Zr₃HfSe₈ (Amm2)
functional: PBE
hole mass (harmonic mean over directions): 0.272 m_e

CoRu₄ (R-3m), +2.4% biaxial strain in the (0001) plane
functional: PBE
lattice constant a: 2.738 Å
lattice constant c: 31.99 Å
density: 11.11 g/cm³
mean distance to the nearest neighbour: 2.635 Å
shortest distance from Ru to its first shell of neighbours: 2.605 Å
longest distance from Ru to its first shell of neighbours: 2.738 Å